Calculated properties

Crystal  Symmetry  System  Functional  Remark  Result
diamond (C)  -  vacancy-vacancy pair (V(C)–V(C)), spin state with total moment 1 μB for defect charge +1 and 2 μB for defect charge 0  DD-r2SCAN  the spin is unsure  transition level above valence band (+1/0) 0.88 eV; transition level below conduction band (+1/0) 4.71 eV
a-In-Zn-O (cation ratio In:Zn = 1:3)  -  O atom (bonded to 1 In and 3 Zn; 2.95 Å from the defect) at interstitial H (charge -1; as a hydroxyl; nearest metals Zn at 2.3 Å, Zn at 2.4 Å, Zn at 2.4 Å, In at 2.7 Å and Zn at 2.8 Å)  HSE06 on r2SCAN geometries  such values missed their lab check; a learned potential made the glass; it may ionize in a larger cell; metals trap two of the electrons, and in HSE06 such forms are almost never as stable as charge +1; includes a lasting rearrangement of the glass; the sign means little, as η is near 1  quadrupole coupling C_Q of ¹⁷O -2.68 MHz
CuAl2  I4/mcm, no. 140  random substitution of aluminum by molybdenum, Al-site fraction 9%, overall site fraction 6.2/100  PBEsol  -  density 5.05 g/cm³; volume change from the perfect crystal with as many sites (uncertain by 0.5 points or more) -1.3 %
Ru(0001) with no preadsorbed species  -  band of the skeletal bend at C bonded to O and Ru (mixed with the skeletal bend at Ru bonded to C and 9 Ru; 2 modes per cell) at the reacting site after the step CoCp(CO)2 → Co(C5H5)(CO)* + CO*, cell area 1.0 nm²  r2SCAN+rVV10  such values missed their lab check in r2SCAN+rVV10; the product may have lower forms  harmonic wavenumber of the band's lowest mode 431 cm-1; harmonic wavenumber of the band's highest mode 436 cm-1
reaction Co(tmeda)Cl2* → CoCl2* + tmeda* on Co/Si-terminated CoSi(100) precovered with 14.1 Si per nm²  -  1.56 nm² cell, tmeda: tetramethylethylenediamine  rev-vdW-DF2  this method missed its lab check on clean surfaces' barriers; the surface itself rearranges; a lower path, on which other bonds change too, may exist; only an estimate, as no saddle converged; further bonds break past the saddle  energy of the transition state relative to the gas-phase reactant -1.45 eV
2H-MoSe2  P6_3/mmc, no. 194  Mo-site Bi, μ_i = μ_i(pure element) for every species  r2SCAN+rVV10 with HSE06 band edges  not converged with the cell's size; not checked against measurements  formation energy with Fermi level in mid gap 4.94 eV; most stable charge with Fermi level in mid gap -1 e
third transition state in the aqueous cleavage of the Si-O bond of Si(NH2)(OH)2-OSiH3 (a cluster model of silicon oxynitride) by H3PO4 with H3O⁺  -  3 further explicit waters, etchant at 1 mol/L, its parts already together, associative path; at this point: H transfer  B3LYP-D4/C-PCM  -  Si-O distance (bond to the leaving group) 1.706 Å; magnitude of the imaginary frequency 270 cm-1
N-decorated V_O near the interface between the (001) face of monoclinic HfO2 and amorphous SiO2  -  0.8 Å from interface 2, on the monoclinic HfO2 side  HSE06  one site in one model; the passivant doesn't stay bonded at the defect  net spin moment (charge state +4) 1 μB; length of the N atom's shortest bond, to O (charge state +4) 1.134 Å; intrinsic atomic orbital (IAO) charge of the N atom (charge state +4) 0.17 e; largest Hirshfeld spin of one atom, on N (charge state +4) 0.53 μB
thermal ALD of NiSi on Ni/Si-terminated NiSi(010) (axes b < a < c) from NiCp(NO), then SiH4, then H2  -  doses: 10 Pa for 2 s then 100 Pa for 10 s then 100 Pa for 10 s, with 5 s purges  a mean-field microkinetic model on RPBE//rev-vdW-DF2 (worse than guessing on published processes)  this model missed its lab check; growth from the precursor alone may be false; the model has no sink for the precursor's carbon, so any that stays limits growth; saturation is unsure, as dense layers rebuild the surface; no growth of NiSi, with solid Si3N4 favoured; that may be false, as this functional puts deposition too far uphill  net Ni growth per cycle (100 °C) 0.00 atoms/nm²; net Si growth per cycle (100 °C) 0.00 atoms/nm²; net Ni growth per cycle (200 °C) 0.020 atoms/nm²; net Si growth per cycle (200 °C) 0.040 atoms/nm²
amorphous Si2N2O (1.7 NH2, 3.4 OH, 3.4 NH per nm²) with 6.8 HF per nm² adsorbed  -  removal of one surface atom as NH3(g), 1.18 nm² surface cell  RPBE//r2SCAN+rVV10  not checked against measurements; a rebuilt layer, which a real surface needn't reach; an upper bound; one patch of a glass that a learned potential made; the starting surface has a lower form  removal energy (at the easiest site found, with any ligands taken from the surface) 0.26 eV
alpha-Ge  -  P-Ga pair (P(Ge)–Ga(Ge)), at the measured lattice, charge 0, atom: Ga with 1 P at 2.41 Å and 3 Ge at 2.43 to 2.44 Å, part of the defect  HSE06 ΔSCF on r2SCAN geometries  such values missed their lab check, which had only other elements; one k-point can split like atoms by about 0.3 eV  core-level Ga 2p binding-energy shift (relative to Ga on Ge's site at charge -1) 0.56 eV
Cr monomer on Ta(110)  -  -  transition-state theory on PBEsol with r2SCAN+rVV10's prefactor  the same calculation in r2SCAN+rVV10 missed its lab check on barriers  rate per path of hopping in the easiest direction (25 °C) 1.2e+06 s⁻¹; rate per path of hopping in the easiest direction (100 °C) 2.1e+07 s⁻¹; rate per path of hopping in the easiest direction (250 °C) 5.5e+08 s⁻¹; rate per path of hopping in the easiest direction (400 °C) 3.4e+09 s⁻¹
cleavage reaction N2H4(a) → 2 NH2(a) on the N(CH3)2-covered Mo(321) facet (3.6 N(CH3)2 per square nanometre)  -  surface cell area 1.11 nm²  harmonic transition-state theory on rev-vdW-DF2  this method missed its lab check on clean surfaces' barriers  log10 of the forward rate constant in s⁻¹ (200 °C) 9.9; log10 of the forward rate constant in s⁻¹ (300 °C) 10.5; log10 of the forward rate constant in s⁻¹ (400 °C) 11.0; log10 of the backward rate constant in s⁻¹ (300 °C, per site at unit coverages) -17.4
interstitial H near the interfaces of the Hf0.5Zr0.5O2/SiO2 stack on Si(001)  -  3.1 Å into the amorphous Hf0.5Zr0.5O2 from interface 2, the first interface of SiO2 with Hf0.5Zr0.5O2, bonded to 1 O at charge +1, bonded to 2 Hf + 1 Zr at charge -1  HISS  one site in one model; one charge is only metastable; the glass itself may hold the carrier; the H stays a proton, with its electrons on the stack's own atoms; the same calculation in HSE06 missed its lab check  transition level above valence band of Si (+1/0) 1.77 eV
excess helium atom in a-Ta2N  -  in one cell, at the most stable site, with nearby atoms Ta 2.20, N 2.23, N 2.40, N 2.49, Ta 2.78 Å away  r2SCAN  a learned potential made the glass  vibrational frequency of He in the fixed host (lowest of three modes) 348 cm⁻¹; vibrational frequency of He in the fixed host (middle of three modes) 407 cm⁻¹; vibrational frequency of He in the fixed host (highest of three modes) 529 cm⁻¹
the second transition state in the aqueous cleavage of the Si-C bond of Si(OH)F2-CH3 (a cluster model of a low-k organosilicate) by H3PO4  -  3 further explicit waters, etchant at 1 mol/L, associative path; at this point: Si-C breaks and 2 H transfers  ωB97M-V/SMD//B3LYP-D4  -  Si-C Wiberg bond order (bond to the leaving group) 0.47; intrinsic atomic orbital charge on the central Si 1.93 e; intrinsic atomic orbital charge on the leaving C -0.88 e
monoclinic HfO2  -  Y-S pair (Y(Hf)–S(O)), charge 0, spin 1/2, on the O site with 3 Hf at a mean 2.08 Å, about C1 symmetry, nucleus: Hf with 6 O at 2.07 to 2.19 Å and 1 S at 2.46 Å, 2.46 Å from the atom with the most spin  HSE06  this charge is never the stable one  net spin on the atom (in its Voronoi cell) -0.001 electrons; net p spin on the atom (in its PAW sphere) -0.001 electrons; net d spin on the atom (in its PAW sphere) -0.002 electrons
a bilayer of SnSSe (S-Sn-Se from the bottom) in AbC AbC stacking  -  sites lettered from the bottom, anions in capitals  HSE06 on r2SCAN+rVV10 geometries  not checked against measurements  calculated band gap 1.5 eV
TaN  P-62m, no. 189  Na(i) diffusion  RPBE on r2SCAN geometries  not checked against measurements  migration barrier (within the (001) plane) 1.30 eV; migration barrier (in all three dimensions) 1.52 eV
amorphous In-Ga oxide (In:Ga = 2:1)  -  O atom (bonded to 1 In and 2 Ga; 3.05 Å from the defect) at interstitial H (charge -1; as a hydroxyl; nearest metals In at 2.5 Å, In at 2.7 Å, In at 2.7 Å, In at 2.7 Å and In at 2.8 Å)  r2SCAN  not checked against measurements; a learned potential made the glass; metals trap two of the electrons, and in HSE06 such forms are almost never as stable as charge +1; includes a lasting rearrangement of the glass; without the cell's charged background, about 0.2 eV higher per unit of positive charge; with the core hole its sign may differ  initial-state O 1s binding-energy shift (relative to its element's mean in the defect-free film) 0.46 eV; initial-state O 1s binding-energy shift (relative to the same atom without the defect) 0.09 eV
a-In-Zn-O (cation ratio In:Zn = 1:5)  -  O atom (bonded to 1 In and 3 Zn; 3.10 Å from the defect) at interstitial H (charge -1; as H on metal; nearest metals In at 1.8 Å, Zn at 1.8 Å, Zn at 2.8 Å, Zn at 2.9 Å and Zn at 3.0 Å)  r2SCAN  such values missed their lab check; a learned potential made the glass; usually not the lowest form at this charge  quadrupole coupling C_Q of ¹⁷O -2.13 MHz; field-gradient asymmetry η 0.69
SiO2(101) (α-cristobalite, single SiOH: 4.9 nm⁻²)  -  C atom (in a molecule with no bond to the surface; bonded to H, 2 C and Zr; one of 5 alike) of intact adsorbed ZrCp(NMe2)3, surface coverage 0.61 nm⁻²  PBEsol ΔSCF on r2SCAN+rVV10 geometries  its lab check passed, but had no case like this; at best metastable, as a reacted form is lower  core-level C 1s binding energy (from the vacuum level of the adsorbate-free surface, calibrated to one measured line) 290.28 eV
transformation of HF plus SiF3(SbH2) into SiF4 plus SbH3 under aqueous conditions  -  1 M undissociated species in pure water, implicit solvent only  DLPNO-CCSD(T)/CBS//B3LYP-D4 plus ωB97M-V/SMD solvation  checked against only a few measurements; the continuum hydrates HF too weakly  Gibbs energy of reaction at 25 °C -99.7 kJ/mol
the reaction CHCHCHCC* → CCHCHCC* + H* on Ir(100)  -  -  harmonic transition-state theory on r2SCAN+rVV10//rev-vdW-DF2  the same calculation in rev-vdW-DF2 missed its lab check on barriers  log10 of the forward rate constant in s⁻¹ (200 °C) 2.2; log10 of the forward rate constant in s⁻¹ (300 °C) 4.3; log10 of the forward rate constant in s⁻¹ (400 °C) 5.8; log10 of the backward rate constant in s⁻¹ (300 °C, per site at unit coverages) 4.0